First-principles data

LAK + Boltzmann transport with a constant mean free path gives BaPb in Cmcm (DFT-r2SCAN optimised structure, c_0 < a_0 < b_0) (remark: the same calculation in r2SCAN missed its lab check; so anisotropic that a polycrystal's value can lie far from the mean) an apparent carrier concentration from the magnitude of the mean Hall coefficient at 295 K of 0.269 ×10²² cm⁻³ and a μ_H/λ at 295 K (mean free path λ in nm) of 3.72 cm²/(V s).

r²SCAN+rVV10//rev-vdW-DF2 predicts that CO adlayer/MoSi2(10-11) (hexagonal phase, Si-terminated) (lateral cell area: 1.07 nm²) (remark: not checked against measurements) has an average adsorption energy per adsorbate at a coverage of 0.9 nm⁻² (negative if bound) of -1.45 eV, an average adsorption energy per adsorbate at a coverage of 3.7 nm⁻² (negative if bound) of -1.22 eV, an average adsorption energy per adsorbate at a coverage of 5.6 nm⁻² (negative if bound) of -1.09 eV, an average adsorption energy per adsorbate at a coverage of 7.5 nm⁻² (negative if bound) of -0.98 eV and an average adsorption energy per adsorbate at a coverage of 9.4 nm⁻² (negative if bound) of -0.87 eV.

HSE predicts that polar orthorhombic (Pca21) ZrO2 with Mg on 3.12% of the cation sites and Nb on 6.25% of the cation sites (stress-free, one quasi-random Zr29Nb2MgO64 cell) (remark: not checked against measurements) has an ε_∞ (mean) of 4.72.

r²SCAN gives an O atom (bonded to 1 In and 3 Zn at 2.00 to 2.15 Å) in amorphous indium gallium zinc oxide with an atomic ratio of In:Ga:Zn = 1:1:4 (undefected host, quenched structure no. 2) (remark: such values missed their lab check; a learned potential made the glass; the sign means little, as η is near 1) a ¹⁷O quadrupolar coupling constant C_Q of 2.24 MHz and an electric field gradient asymmetry parameter of 0.96.

r²SCAN predicts that an O atom (bonded to 3 In and 1 Ga; 3.65 Å from the defect) at an O vacancy holding one H (charge +1; as H on metal; the missing O was bonded to 2 In and 1 Ga; nearest metals In at 2.1 Å, In at 2.1 Å, Ga at 2.8 Å, Zn at 3.7 Å and Ga at 3.9 Å) in amorphous indium gallium zinc oxide with an atomic ratio of In:Ga:Zn = 2:1:1 (remark: such values missed their lab check; a learned potential made the glass; includes a lasting rearrangement of the glass) has a ¹⁷O quadrupolar coupling constant C_Q of 3.35 MHz and an electric field gradient asymmetry parameter of 0.30.

ωB97M(2)//PBE0-D3(BJ) gives the gas-phase reaction Bi(SiMe3)3 → Bi(SiMe3)2 + SiMe3 (remark: not checked against measurements) a BDE_298 of 243.9 kJ/mol.

HSE gives substitutional Os on the Zr site in monoclinic ZrO2 (overall spin moment 0 μB when the defect charge is -2, 1 μB when it is -3, metastable arrangement when it is -2) (remark: a lower electronic state was found; one charge is never the lowest (negative U); such barriers missed their lab check, and real ones can be far lower) a ΔE_b for electron capture, q = -2 (classical, from potential energy curves along the configuration coordinate) of 0.13 eV and an activation barrier for capture of an electron at charge -2, Marcus model of 0.16 eV.

RPBE predicts that Σ3 (112) symmetric tilt boundary with [1-10] tilt axis in face-centered cubic gold (remark: not checked against measurements) has a work of separation of 1.06 J m-2.

r²SCAN+rVV10 predicts that one He atom on free-standing pristine monolayer InSe (at the transition state for passing through) has a calculated Γ-point energy gap E_g in a supercell with 64 sheet atoms of 2.06 eV.

r²SCAN with a full core hole predicts that an O atom (neighbours Zn at 1.98 Å (which has 4 O), Zn at 1.99 Å (4 O), In at 2.24 Å (6 O), In at 2.38 Å (6 O)) in amorphous In-Ga-Zn oxide (In:Ga:Zn = 5:1:3) (defect-free, quenched sample 1, 1 eV broadening, energy scale calibrated to ZnO's measured peak) (remark: not checked against measurements; a learned potential made the glass) has an O K-edge XANES peak height (absolute cross section, peak 1 of 4) of 0.92 Mb, an oxygen K-edge photoabsorption cross section at peak 2 of 4 of 0.90 Mb, an O K-edge absorption cross section at the 3rd of 4 peaks of 0.85 Mb and an oxygen K-edge X-ray absorption cross section at peak 4 of 4 of 0.40 Mb.

r²SCAN gives an In atom (bonded to 7 O; 3.51 Å from the defect) at an O vacancy holding two H (charge 0; as two H on metals; the missing O was bonded to 4 In; nearest metals In at 2.1 Å, In at 2.4 Å, In at 2.7 Å, In at 2.8 Å and In at 3.5 Å) in In2O3 (amorphous) (remark: not checked against measurements; a learned potential made the glass; includes a lasting rearrangement of the glass; with the core hole its sign may differ) a ΔE_B(In 1s, initial state) with respect to the pristine-film In average of 0.13 eV and an initial-state chemical shift of the In 1s XPS binding energy from the same atom's defect-free value of -0.08 eV.

HSE06 ΔSCF on r²SCAN+rVV10 geometries gives a surface Ga atom (bonded to 4 O; 0.4 Å below the surface's top heavy atom; one of 4 alike) of pristine β-Ga2O3(010) (remark: its lab check passed, but had no case like this; the surface is metastable, as it has a lower form; its calibration, in a metal, may not carry over) a Ga 2p3/2 BE (vs. E_vac, one-point calibration to experiment) of 1123.40 eV.

ωB97M-V/SMD//B3LYP-D4 predicts that the aqueous cleavage of the Ge-O bond of GeF3-OSiH3 (a cluster model of SiGe's oxide) by F⁻ (3 further explicit waters, etchant at 1 mol/L, associative path) (remark: this method missed its lab check) has an electronic complexation energy (reactant complex minus separated reactants) of -22.2 kJ/mol, a ΔE_elec of the first intermediate (adduct) vs. separated reactants of -129.4 kJ/mol, an electronic energy of the second transition state relative to the separated reactants (Ge-F forms and 3 H transfers) of -113.5 kJ/mol, an electronic energy of the addition intermediate Int2 relative to the separated-reactant asymptote of -171.5 kJ/mol, a relative electronic energy of TS3 (transfer of 2 H, separated reactants = 0) of -138.5 kJ/mol and a ΔE(IM3, adduct) relative to separated reactants of -150.1 kJ/mol.

scalar-relativistic ωB97M-V predicts that a neutral He atom interacting with a neutral Ga atom in vacuum (ΔE = E_pair − ΣE_atom, lowest electronic state identified) (remark: not checked against measurements) has a two-body interaction energy at 2.2 Å separation of 0.211 eV, a two-body interaction energy at 2.4 Å separation of 0.101 eV, a two-body interaction energy at 2.6 Å separation of 0.043 eV and a two-body interaction energy at 2.8 Å separation of 0.015 eV.

LDA on r²SCAN+rVV10 geometries gives a vacuum-separated ZrO2 (001) slab containing 6 cation planes and constructed from the non-centrosymmetric orthorhombic structure (space group Pca2_1) (polar axis c, 1×2 cell, with 2 × (OH⁻ added on the positive face and H⁺ added on the negative face), doped with 1 Si for Zr per 53 Å² cell, dopants in the middle layers) (remark: not checked against measurements; sensitive to the arrangement of H; its sign can depend on which middle layer the dopants took) a change in vacuum-level offset upon doping (positive-polarization face minus negative-polarization face) of 0.88 eV.

ωB97M-V/SMD//B3LYP-D4 with no outer waters predicts that the displacement of one H2O from [Mg(H2O)6]²⁺(aq) by HPO4²⁻(aq) to form [Mg(HPO4)(H2O)5](aq) (ligand, in any protonation state: phosphate) (remark: this method missed its lab check; the method's mean absolute error on like measurements is 8.1 log units) has a log K for binding at 25 °C of 10.8 and a Δ_rG° at 25 °C of -61.7 kJ/mol.

ωB97M-V/SMD//B3LYP-D4 gives the aqueous cleavage of the Si-N bond of Si(NH2)2(OH)-NHSiH3 (a cluster model of silicon nitride) by two HF (3 further explicit waters, etchant at 1 mol/L, its parts already together, associative path) (remark: this method missed its lab check; probably overstates the barrier, as another protonated group would leave first; ωB97M-V's Si-N barriers are far below those from measured etch rates) a gas-phase ΔE_el part of the activation Gibbs energy at 25 °C of 40.7 kJ/mol, a continuum solvation component of the Gibbs free energy barrier at 25 °C of 17.2 kJ/mol, a ΔZPE‡ at 25 °C of -6.8 kJ/mol, a finite-temperature enthalpy correction to the Gibbs free energy barrier (without ZPVE) at 25 °C of -0.8 kJ/mol and an entropy term (-TΔS) of the free energy barrier at 25 °C of 0.6 kJ/mol.

B2GP-PLYP-D3(BJ)//ωB97X-D3(BJ) gives the gas-phase dissociation Rh(allyl)(CO)3 → Rh(allyl)(CO)2 + CO (remark: not checked against measurements) a BDE at 0 K of 0.60 eV.

HSE06-D3(BJ)//r²SCAN+rVV10 gives the etch step (*Si)2(*SiH)SiF + HF(g) → (*Si)(*SiH)SiF2 + *SiH (HF breaking the Si-Si back bond) on mono-H-terminated Si(100)-(2×1) (one H bonded to each dimer atom) (A = 1.18 nm² per surface cell) (remark: not checked against measurements) an adsorption energy before reaction (negative if bound) of -0.33 eV and a product energy with respect to the separated reactants of -0.64 eV.

r²SCAN gives tetragonal (P42/nmc) HfO2 with Y on 6.25% of the cation sites, Ti on 3.12% of the cation sites and compensating vacancies on 1.56% of the O sites (stress-free, one quasi-random Hf29Y2TiO63 cell) (remark: not checked against measurements) an ε_∞ (mean) of 4.71.

PBE0-D3(BJ)//ωB97X-D3(BJ) predicts that the gas-phase dissociative electron attachment e⁻ + HfCl3(NEt2) → HfCl3⁻ + NEt2 (remark: not checked against measurements) has a thermochemical reaction threshold ΔE(0 K) of 2.91 eV.

PBE0-D3(BJ) on r²SCAN+rVV10 geometries predicts that the reaction Si-CH3 + HBr → Si-Br + CH4 of one molecule with one Si-CH3 bond in OSG (SiCOH) with two methyl groups per three Si atoms (modeled as Si27C18O45H54) (representative scissile bond of 1.83 Å, attacked Si center bearing 3 O and 1 C, departing C bearing 3 H and 1 Si, angled 109°, 110° and 113° from that bond) (remark: the glass is a bond-switching model) has a calculated supercell bandgap at the Γ point prior to insertion of the molecule of 7.88 eV, a calculated supercell band gap at Γ with the unreacted molecule nearby of 7.68 eV, a calculated Γ-point band gap of the cell at the transition state of 6.10 eV and a calculated product-state energy gap of the cell at the Gamma point of 7.87 eV.

DD-RSH-CAM gives substitutional Fe on the Y site in YAl3N4 in Cm (ordered alloy) (remark: this method missed its lab check on levels) a photoluminescence linewidth at 300 K for recombination of a conduction-band electron with the defect in charge state +1 of 0.56 eV.

ωB97M(2)//PBE0-D3(BJ) predicts that the gas-phase reaction Ag(NEt2) → AgH + EtN=CHMe (remark: not checked against measurements) has an enthalpy of activation at 298 K (one step) of 149.0 kJ/mol.